First-principles data

Within DFT (r2SCAN), orthorhombic divanadium carbide is found to have a shear modulus G of 125 GPa, a modulus of elasticity of 322 GPa, a ν of 0.29, a ρ$_{calc}$ of 5.84 g/cc, a bulk modulus of 260 GPa and a universal elastic anisotropy index of 0.17. In experiments on V2C (hexagonal close-packed, P63/mmc), the density is 5.665 g/cm³.

Within hybrid DFT (HSE06), Mn$_{2}$TiTe$_{6}$ [C2/m] is found to have a calculated band gap of 0.0 eV.

La$_{2}$Ni$_{2}$Zn [Cmmm] was studied in DFT (r2SCAN), where its average QTAIM charge of La equals 1.24 e, its average QTAIM charge of Ni equals -0.85 e and its average QTAIM charge of Zn equals -0.78 e.

Within DFT (r2SCAN), Ba$_{3}$AgZn$_{2}$ [P4/mmm] is found to have a real relative permittivity (n² − k²) at 633 nm of -0.52 and an imaginary part of the dielectric function at 633 nm of 8.5.

K$_{2}$TlCrCl$_{8}$ [P2/m] was studied in r2SCAN+U+rVV10, where its minimum chromium–chlorine bond distance d$_{min}$ equals 2.32 Å, its minimum thallium–chlorine bond distance d$_{min}$ equals 2.47 Å and its minimum potassium–chlorine bond distance d$_{min}$ equals 3.01 Å.

Within r2SCAN shifted to the HSE06 gap, hafnium oxide (HfO$_{2}$) [Pbcn] is found to have a static index of refraction (electronic only) of 2.02, an electronic dielectric constant of 4.09, an index of refraction n for 589 nm light of 2.05, a static electronic birefringence of 0.060, a birefringence Δn at 589 nm of 0.063 and a constringence of 48. As measured, HfO2 (phase not stated) has a refractive index of 1.95 (infrared) and an electronic permittivity of 4 (refractive index squared).

Within DFT (r2SCAN), TiAgAl$_{2}$ [P4/mmm] is found to have a number of electrons in occupied 3d states per Ti atom of 3.1, an occupied Ti 3d band center relative to the Fermi level of -1.44 eV, a number of electrons in occupied 4d states per Ag atom of 9.7, an occupied Ag 4d band center relative to the Fermi level of -5.72 eV, a number of electrons in occupied 3p states per Al atom of 2.4 and an occupied Al 3p band center relative to the Fermi level of -3.43 eV.

Within r2SCAN+rVV10, Rb2BeGeCl6 [R3m] is found to have an absolute value of eQV_zz/h at the germanium nucleus of 37.3 MHz and a Ge NQR frequency ν$_{NQR}$ (highest line) of 6.22 MHz.

Within DFT (r2SCAN), La8In3 [C2/m] is found to have a closest La–La contact distance of 3.34 Å and a minimum lanthanum–indium bond distance d$_{min}$ of 3.43 Å.

Within DFT (r2SCAN), HoRuSi [Pnma] is found to have a Ho-5d N(E$_{F}$) per eV per Ho atom of 0.73, a Ru-4d N(E$_{F}$) per eV per Ru atom of 0.82 and a Si-3p N(E$_{F}$) per eV per Si atom of 0.50.

Within DFT (r2SCAN), Sr$_{2}$Ni$_{5}$Ge$_{4}$ [C2/m] is found to have a resistivity–mean free path product along the worst axis of 45.7 ×10⁻¹⁶ Ω m².

Within DFT (r2SCAN), NbNi$_{12}$Sb$_{3}$ [P4/mmm] (remark: metallic, and in good metals electrons carry most of the heat) is found to have a B/G of 2.47, a longitudinal sound velocity of 5.52 km/s, a shear wave velocity of 2.83 km/s, an average acoustic velocity of 3.17 km/s, a Θ$_{D}$ of 407 K and a κ$_{min}$ of 1.2 W/mK.

Within r2SCAN+U shifted to the HSE06 gap, Na$_{2}$Fe$_{3}$(PO$_{4}$)$_{3}$ [C2/c] is found to have a calculated energy difference ΔE (absorption onset minus band gap) of 0.01 eV, a direct absorption onset at α = 10 μm⁻¹ of 1.10 eV, an optical absorption coefficient for vertical transitions at a wavelength of 589 nm of 0.00 per μm and an ideal solar cell efficiency η (thickness L = 0.5 μm, direct absorption) of 14.2 %.

AgAu$_{2}$ [I4/mmm] was studied in DFT (r2SCAN), where its density of states at the Fermi energy including spin-orbit interaction equals 0.27 per eV per atom.

Within DFT (r2SCAN), BaHfWN$_{4}$ [P2$_{1}$/m] is found to have an energy separation ΔE to the next valence band of 0.34 eV.

Within DFT (r2SCAN), TaVPt$_{6}$ [P4/mmm] is found to have an optical absorption per unit volume of a small spherical particle in water between 400 and 700 nm of 7.1 μm²/μm³ and an optical absorption per unit volume of a small spherical particle in water between 700 and 1350 nm of 3.0 μm²/μm³.

Within DFT (r2SCAN), YRh$_{3}$Zn$_{2}$ [P6/mmm] is found to have a number of electrons in occupied 4d states per Y atom of 2.0, an occupied Y 4d band center relative to the Fermi level of -2.52 eV, a number of electrons in occupied 4d states per Rh atom of 8.5, an occupied Rh 4d band center relative to the Fermi level of -2.19 eV, a number of electrons in occupied 3d states per Zn atom of 9.9 and an occupied Zn 3d band center relative to the Fermi level of -7.16 eV.

Within DFT (r2SCAN), PdRhIrS4 [Imma] is found to have a free-carrier plasma energy without interband screening of 2.48 eV, a smallest principal Drude plasma energy ħω_p of 2.35 eV, a lowest-energy plasmon of 21.70 eV, an opaque-surface solar absorptance α$_{sol}$ of 57 %, a fraction of daylight transmitted by a 10-nm-thick film of 33 % and a spectral extent of optical hyperbolicity of 0.00 eV.

Within r2SCAN+rVV10 shifted to the HSE06 gap, C$_{14}$H$_{13}$F$_{3}$O$_{5}$ [P$\bar{1}$] is found to have a static index of refraction (electronic only) of 1.65, an electronic dielectric constant of 2.73, an index of refraction n for 589 nm light of 1.68, a static electronic birefringence of 0.158, a birefringence Δn at 589 nm of 0.179 and a constringence of 34.

KPdHCl$_{6}$ [P$\bar{1}$] was studied in r2SCAN+rVV10, where its minimum hydrogen–chlorine bond distance d$_{min}$ equals 1.56 Å, its minimum palladium–chlorine bond distance d$_{min}$ equals 2.33 Å and its minimum potassium–chlorine bond distance d$_{min}$ equals 3.28 Å.

Zn$_{6}$InGa$_{6}$ [Immm] was studied in DFT (r2SCAN), where its number of electrons in occupied 4s states per Ga atom equals 1.5, its occupied Ga 4s band center relative to the Fermi level equals -5.82 eV, its number of electrons in occupied 4p states per Ga atom equals 2.5 and its occupied Ga 4p band center relative to the Fermi level equals -4.01 eV.

Within DFT (r2SCAN), CrMnIrAl [F$\bar{4}$3m] is found to have an average QTAIM charge of Cr of 0.43 e, an average QTAIM charge of Mn of 0.60 e, an average QTAIM charge of Ir of -2.85 e and an average QTAIM charge of Al of 1.82 e.

Rb$_{2}$Au$_{3}$ [Immm] was studied in DFT (r2SCAN), where its intensity reflection coefficient at 450 nm equals 43 %, its intensity reflection coefficient at 550 nm equals 42 %, its intensity reflection coefficient at 633 nm equals 36 % and its intensity reflection coefficient at 650 nm equals 36 %.

Within DFT (r2SCAN), LaCePd$_{6}$ [P4/mmm] is found to have a cell volume per atom of 18 Å³ per atom.